{"formula": "single interstitial La atom in a-Ni55W45", "case": "relaxation started from the biggest holes in the network, averaged over sites", "xc": "RPBE on r2SCAN geometries", "remark": "not checked against measurements; a learned potential made the glass", "dissolution energy relative to bulk La [eV]": 1.95, "transition-state solution energy for the easiest hop, relative to bulk lanthanum [eV]": 4.12}
{"formula": "InAl3As4", "sg": "P-43m", "case": "Ta on Al's site, an ordered alloy", "xc": "r2SCAN", "Bader charge on Ta for defect charge state q = +2 [e]": 1.61, "Bader charge on Ta for defect charge state q = +1 [e]": 1.47, "Bader charge on Ta for defect charge state q = 0 [e]": 1.29}